DFT results

| formula | space group | functional | formation energy [eV per atom] |
|---|---|---|---|
| ZrCoSi | Pnma | r2SCAN | -0.81 |